Computed values

| crystal | symmetry | case | functional | result |
|---|---|---|---|---|
| trigonal InGa₂PAs₂ | P3m1, No. 156 | S substitutional on As (S_As) (next to 1 Ga and 3 In), with 12.5% sulfur | PBE | a 4.118 Å; cell parameter along the c axis 10.10 Å; ⟨d_NN⟩ (dopant site, 4-fold coordination) 2.599 Å; relative change in volume per atom 0.273 % |
| trigonal cadmium copper sulfide CdCu₃S₄ | P3m1, No. 156 | - | PBEsol | a 3.688 Å; cell parameter along the c axis 12.55 Å |